{"compound": "indium-oxygen glass (40 at.% In and 60 at.% O)", "system": "Mo atom occupying an In site (Mo_In), mean across sites", "method": "hybrid DFT (HSE06)", "remark": "this method missed its lab check; a learned potential made the glass; only 1 of 6 sites gave a value", "vertical trap level above the valence band edge for q = +3 → +2 [eV]": 2.36, "vertical CTL (+3 → +2) depth from the CBM [eV]": -0.27}